Calculated properties

Crystal, System, Functional, Remark, Result
gaseous Rh(NH3)⁻, "triplet, in loosely held pieces, anion of: amminerhodium", ωB97X-D3(BJ), -, Rh-N distance 3.418 Å
the reaction NbF5* → NbF4* + F* on Si-terminated NbSi2(10-12) precovered with 7.8 Cl per nm², 1.53 nm² cell, r²SCAN+rVV10//rev-vdW-DF2, the same calculation in rev-vdW-DF2 missed its lab check on clean surfaces' barriers; the layer has a lower arrangement that the search missed; the surface itself rearranges; counts from the reactant's rearranged layer; it binds differently on the clean surface, "energy of the transition state less that on the clean surface, both relative to the gas 0.65 eV"
ferroelectric Pca2_1 Hf0.5Zr0.5O2(001) film sandwiched between Ti-terminated TiN(111) electrodes under short-circuit conditions, "8 cation planes thick, ordered alloy, rock-salt TiN strained to fit the film, abrupt single-domain model, polarization counted from cubic fluorite, with Ta in place of the metal of the electrode's first plane at its top interface, at the bottom electrode", RPBE on r²SCAN+rVV10 geometries, the same calculation in r2SCAN+rVV10 missed its lab check; includes any change in the interface's bonding, change in the electron barrier on polarization switching (pointing away from the electrode minus toward it) 0.50 eV
reaction Mo((CH3)3CN)2(N(CH3)2)2* + O* → Mo(CH3C(CH2)(CH3)N)((CH3)3CN)(N(CH3)2)2* + OH* on Mo(321) precovered with 7.8 O per nm², 1.67 nm² cell, harmonic transition-state theory on r²SCAN+rVV10//rev-vdW-DF2, "the same calculation in rev-vdW-DF2 missed its lab check on clean surfaces' barriers; the layer rearranges into a higher form than its reference, and a lower one may exist; it may split as it lands; may be too fast, as any rise to the separated fragments isn't counted", "log10 of the forward rate constant in s⁻¹ (200 °C, per site at unit coverages) -1.5; log10 of the forward rate constant in s⁻¹ (300 °C, per site at unit coverages) 0.9; log10 of the forward rate constant in s⁻¹ (400 °C, per site at unit coverages) 2.6"
glassy Ga2O3, "O atom (bonded to 4 Ga; 2.59 Å from the defect) at an O vacancy (charge +2; the missing O was bonded to 3 Ga; nearest metals Ga at 1.9 Å, Ga at 1.9 Å, Ga at 2.0 Å, Ga at 3.1 Å and Ga at 3.2 Å)", LAK on r²SCAN geometries, such values missed their lab check; a learned potential made the glass, quadrupole coupling C_Q of ¹⁷O -3.69 MHz
CH2CCC adsorbed on Ni/Si-terminated NiSi(111) precovered with 13.0 Si per nm², 1.16 nm² cell, optB88-vdW//rev-vdW-DF2, the same calculation in rev-vdW-DF2 missed its lab check on clean surfaces; the surface itself rearranges; the clean surface was searched harder than the layer, change in adsorption energy from the clean surface (positive if weaker) 1.03 eV
Cu substituting for Al at the Σ5 (310)[001] symmetric tilt grain boundary in θ-CuAl2, 1.1 solute atoms per nm², LAK + Landauer transport, the same calculation in r2SCAN missed its lab check on pure metals' clean boundaries; may include another fault beside the boundary; may not be converged, specific resistance added to the clean boundary's 0.027 fΩ m²; specific resistance 0.551 fΩ m²; mean electron reflection probability 33.4 %; Landauer conductance per area 0.6057 ×10¹⁵ S/m²
Si(001)–HfO2 interface, O atom (bonded to 3 Hf at 2.00 to 2.17 Å; 3.5 Å from the defect's centre; 2.9 Å into the amorphous HfO2 from the interface) at an O vacancy with added H (charge +3; 0.5 Å into the amorphous HfO2 from the interface) in a stack, HSE06 ΔSCF, atoms' shifts narrowly missed their lab check; one small model of the interface; includes a wider rearrangement of the stack; atoms move off their sites; the passivant doesn't stay bonded at the defect, core-level O 1s binding-energy shift (relative to the same atom without the defect) 1.04 eV
diamond-cubic Ge, "substitutional Nb dopant, charge +1, Nb relaxed off the site, like an interstitial beside a vacancy, no free-carrier scattering", r²SCAN + T-matrix and Boltzmann transport, "this method missed its lab check on dopants that give free carriers; rough, as its electronic state depends on the k-points", lattice thermal conductivity at 300 K (1e17 defects/cm³) 60.3 W/(m K); lattice thermal conductivity at 300 K (1e18 defects/cm³) 59.1 W/(m K); lattice thermal conductivity at 300 K (1e19 defects/cm³) 51.0 W/(m K); lattice thermal conductivity at 300 K (1e20 defects/cm³) 29.2 W/(m K)
amorphous SrTiO3, "reaction Sr-O + HCl → Sr-Cl + H-O of one molecule with one Sr-O bond, at one 2.5 Å bond picked as typical, with the attacked Sr bonded to 8 O, and the leaving O to 1 Ti and 3 Sr at angles of 94°, 106° and 114° to the bond", rev-vdW-DF2 on r²SCAN+rVV10 geometries, the same calculation in r2SCAN+rVV10 missed its lab check on reaction energies; a learned potential made the glass; other bonds change too; the search is unsure in glasses with a metal; the molecule falls apart with no barrier; the attacked bond doesn't fully break, "reaction energy (from the free gas and the empty glass, negative if favourable) -0.25 eV"
diffusion of the pair of substitutional Cu and a vacancy on Al sites along the Σ3 (112)[1-10] symmetric tilt grain boundary in L12 Al3Sc, -, RPBE, not checked against measurements, "migration barrier (along [1-10]) 0.91 eV; migration barrier (along [11-1]) 1.09 eV; migration barrier in the easiest direction minus the bulk's -0.09 eV; migration barrier in the easiest direction minus the bulk's, plus the segregation energy -0.32 eV"
wurtzite GaN, "substitutional Mn on the Ga site next to substitutional Cd on the Ga site, charge +1, spin 1, about Cs symmetry, nucleus: Ga with 4 N at 1.92 to 2.03 Å, 3.2 Å from the atom with the most spin, mean of 2 alike", HSE06 hybrid DFT, -, quadrupole coupling eQVzz/h of ⁶⁹Ga 25.8 MHz; field-gradient asymmetry η 0.19; net spin on the atom (in its Voronoi cell) 0.008 electrons; net s spin on the atom (in its PAW sphere) 0.003 electrons; net p spin on the atom (in its PAW sphere) 0.006 electrons